{"formula": "YNaO2", "sg": "C2/m", "xc": "HSE06 hybrid DFT", "computed band gap [eV]": 5.93}
{"formula": "Hf3SeS2", "sg": "Cmcm", "xc": "DFT (PBEsol)", "V/N [Å3/atom]": 17.2}
{"formula": "LiScAuAl", "sg": "F-43m", "xc": "HSE06 hybrid DFT", "computed min. direct gap [eV]": 1.496}
{"formula": "ordered TiPtSn0.5Si0.5", "sg": "R3m", "xc": "PBE0", "computed min. direct gap [eV]": 2.413}
{"formula": "PdGa3", "sg": "Cmcm", "xc": "r2SCAN meta-GGA", "electronic density of states near the Fermi level (within about 0.2 eV) [states/eV per atom]": 0.332}
{"formula": "Au2AgAl", "sg": "P4/mmm", "xc": "r2SCAN meta-GGA", "crystallographic density Dx [g/cm^3]": 13.16, "average distance from each atom to its closest neighbor [angstrom]": 2.739, "length of lattice vector a [angstrom]": 3.110, "c lattice constant [angstrom]": 6.900, "average Al-site bond length (12 nearest neighbors) [angstrom]": 2.822}
{"formula": "Ca3STe2", "sg": "P-3m1", "xc": "PET-OMat-S (machine-learned potential)", "formation energy from the elements [eV atom⁻¹]": -1.78}
{"formula": "MgMo2O4", "sg": "Fd-3m", "case": "under 3 GPa", "xc": "BLYP", "electronic density of states near the Fermi level (within about 0.4 eV) [states/eV per atom]": 0.526}
{"formula": "CuAg", "sg": "P-6m2", "case": "using the PtAg cell parameters", "xc": "vdW-DF3-opt1", "electronic density of states near the Fermi level (within about 0.2 eV) [states/eV per atom]": 0.314, "mean Fermi speed [10⁵ m/s]": 11.60}
{"formula": "Mg2Pb3S4Se", "sg": "R3m", "xc": "r2SCAN+SOC", "formation energy from the elements [eV atom⁻¹]": -0.84}
{"formula": "Nb4CN3", "sg": "P-3m1", "xc": "r2SCAN meta-GGA", "formation energy from the elements [eV atom⁻¹]": -1.15}
{"formula": "K2Te5", "sg": "C2/m", "xc": "AFQMC", "crystal binding energy relative to isolated atoms [eV atom⁻¹]": 2.529}